| Crystal | Symmetry | System | Functional | Result |
|---|---|---|---|---|
| tetragonal MgZnTe<sub>2</sub> | I-42d, No. 122 | point defect Zn<sub>Te</sub> | HSE06 | (2-/1-) double acceptor level above the valence band 2.55 eV; (2-/1-) double acceptor level below the conduction band 0.23 eV |
| half-Heusler TaPtGa | - | point defect H<sub>i</sub> | r2SCAN with HSE06 band edges | (1-/1+) transition level above the valence band 1.18 eV; (1-/1+) transition level below the conduction band 0.45 eV |